Simulation summary

Calculations on an O atom (bonded to 2 Ga and 1 Zn; 3.35 Å from the defect) at interstitial H (charge -1; as H on metal; nearest metals Zn at 1.6 Å, Zn at 1.8 Å, Zn at 2.8 Å, Zn at 3.2 Å and Ga at 3.3 Å) in a-GaZnO (Ga:Zn = 1:2) with r²SCAN (remark: such values missed their lab check; a learned potential made the glass; usually not the lowest form at this charge; includes a lasting rearrangement of the glass) yield a ¹⁷O C_Q of 5.44 MHz and an asymmetry η_Q of the quadrupole coupling tensor of 0.80.
With r2SCAN-D4//PBE0-D3(BJ), we obtain for the gas-phase reaction Zr(OEt)4 + NH3 → Zr(NH2)(OEt)3 + EtOH (remark: not checked against measurements; the saddle lies below the separated products; the barrier from the reactants' complex may be much higher) a ΔH‡ (298 K), one step, relative to separated reactants of 26.7 kJ mol⁻¹.
Calculations on gaseous Li(dmae) (name: (2-dimethylaminoethoxo)lithium) with ωB97M-V without VV10//ωB97X-D3(BJ) yield a net dipole moment of 5.55 D.
Calculations on the H interstitial (H_i) in zincblende SiGe in F-43m (an ordered alloy, charge +1, C3v symmetry, local vibrational mode: the highest of 3, an asymmetric Si-H-Ge stretch) with r²SCAN yield a proportion of the vibrational mode's kinetic energy localised on the hydrogen of the defect of 0.99 and a displacement angle θ relative to ⟨111⟩ (defect H) of 0 °.
With r2SCAN on r2SCAN+rVV10 geometries, we obtain for a Mo atom (in ClMoO2; bonded to 2 O and Cl, and to 3 O of the surface) of the adsorbed product of the step O-H* + MoO2Cl2 → O-MoO2Cl* + HCl on GaN(0001), with OH on three in four of the top Ga atoms and H2O on the rest (coverage 0.95 per nm²) (remark: the slab has an unscreened polarization field; the surface is metastable, as it has a lower form; the product may have lower forms) a Bader atomic charge q(Mo) in the electronic ground state of 2.65 e.
Calculations on nitrogen incorporated in place of oxygen in an amorphous In-Zn-O network (In-to-Zn ratio of 5 to 1) (charge -1, as a nitride ion, with N bonded to In at 2.08 Å, In at 2.12 Å, In at 2.15 Å, In at 2.21 Å) with r²SCAN (remark: a learned potential made the glass) yield a maximum harmonic wavenumber ν̃_max of the defect atoms, host held fixed of 660 cm⁻¹ and a Bader charge of that N of -1.54 e.
Calculations on the gas-phase reaction Ta(NEt2)5 → Ta(NHEt)(NEt2)4 + C2H4 with transition-state theory on ωB97M(2)//PBE0-D3(BJ) (remark: not checked against measurements) yield a base-10 logarithm of the high-pressure limiting rate constant (in s⁻¹) at 200 °C of -19.2, a base-10 logarithm of the high-pressure limiting rate constant (in s⁻¹) at 300 °C of -13.5 and a base-10 logarithm of the high-pressure limiting rate constant (in s⁻¹) at 400 °C of -9.5.
With LDA, we obtain for m-phase Hf0.5Zr0.5O2 (P21/c) with a germanium content of 6.25% of all cations (fully relaxed Hf15Zr15Ge2O64 supercell, one special quasi-random structure) (remark: not checked against measurements) a smallest of the three pseudocubic lattice parameters of 5.054 Å, a pseudocubic lattice parameter b_pc, with a_pc ≤ b_pc ≤ c_pc of 5.114 Å and a largest of the three pseudocubic cell lengths of 5.253 Å.
With transition-state theory on HSE06-D3(BJ)//r2SCAN+rVV10, we obtain for the reaction Cl* + SiH3Cl → H* + SiH2Cl2 on Si(100)-(2×1):Cl with one Cl per dimer atom (1.18 nm² supercell, gas pressure 10 Pa) (remark: r2SCAN+rVV10 missed its lab check on sticking probabilities) an Arrhenius activation energy of the surface reaction starting from the adsorbed state at 250 °C of 1.43 eV, a log10 of the surface reaction rate constant relative to the adsorbed state, k in s⁻¹, T = 250 °C of -2.7, a log10(k_rev/s⁻¹) at 250 °C of -3.5 and a lg of the reactive collision probability at the surface at 250 °C of -16.0.
Calculations on a Cl atom (bonded to Al, and to Si of the surface; one of 2 alike) of intact adsorbed AlCl3 on bare β-Si3N4(0001) (coverage 0.67 per nm²) with r2SCAN ΔSCF on r2SCAN+rVV10 geometries (remark: not checked against measurements; the surface is metastable, as it has a lower form; at best metastable, as a reacted form is lower) yield a Cl 2p3/2 XPS chemical shift referenced to the Cl atom bonded to Al in the free AlCl3 molecule of -0.03 eV, an initial-state Cl 2p3/2 chemical shift referenced to Al-bonded Cl in the free AlCl3 molecule of 1.57 eV and a Cl 2p3/2 BE shift due to final-state effects, referenced to Cl bound to Al in AlCl3 vapor of -1.60 eV.
With r²SCAN, we obtain for a Zn atom (neighbours O at 1.91, 1.98 and 1.99 Å; nearest metal Ga at 2.71 Å; 2.99 Å from the defect) at an O vacancy holding one H (charge 0; as H on metal; the missing O was bonded to 2 Ga and 2 Zn; nearest metals Zn at 1.4 Å, Ga at 1.9 Å, Ga at 2.3 Å, Zn at 2.6 Å and Zn at 3.0 Å) in In-Ga-Zn oxide (amorphous, 1:1:4 metal atomic ratio) (remark: a learned potential made the glass; this form is never the stable one in HSE06) a spin-up minus spin-down s-electron count in the atomic PAW sphere of 0.042 electrons, a p-orbital spin population in the atom's PAW sphere of 0.057 electrons and an atomic d spin population ρ_d within the PAW radius of 0.018 electrons.
With B2GP-PLYP-D3(BJ)//ωB97X-D3(BJ), we obtain for the gas-phase dissociative ionization e⁻ + IrCp(cod) → IrCp⁺ + cod + 2 e⁻ (cod: 1,5-cyclooctadiene) (remark: not checked against measurements) a thermochemical threshold at 0 K of 12.01 eV.
Calculations on the reaction [C8H17S]* + MoCl5 → Cl* + [C8H17S]MoCl4 at a full inhibitor layer of 1-octanethiol (bound by OctSH + OH* → C8H17S* + H2O; 4.5 per nm²) on amorphous Al2O3 with 7.2 OH per nm² (1.11 nm² cell) with optB88-vdW//r2SCAN+rVV10 (remark: not checked against measurements; from a constrained structure, not a true saddle; one patch of a glass that a learned potential made; the slab has a lower form; the top may be a constrained point on the way into the layer) yield an apparent activation energy relative to the separated reactants of 0.06 eV.
Calculations on the (31-42) twin boundary in hexagonal close-packed ruthenium with r²SCAN yield a shortest Ru-Ru contact of 2.36 Å.
With B2GP-PLYP-D3(BJ)//ωB97X-D3(BJ), we obtain for the gas-phase ion-pair formation e⁻ + Ir(hfac)(CO)2 → Ir(CO)2⁺ + hfac⁻ + e⁻ (hfac: hexafluoroacetylacetonato) (remark: not checked against measurements; a ground state's spin is unsure) a thermochemical threshold at 0 K of 9.34 eV.
Calculations on Zn-Zr co-doped wurtzite GaN with 16.7% Zn and 16.7% Zr on the cation sites ((0001) film, +2% epitaxial strain, one Ga32Zn8Zr8N48 SQS supercell) with r2SCAN+rVV10 yield an effective coordination number of Ga of 3.9, a mean bond length at Ga sites of 1.968 Å, an effective coordination number of Zn of 3.9, a mean bond length at Zn sites of 2.054 Å, an effective coordination number of Zr of 4.0 and a mean bond length at Zr sites of 2.082 Å.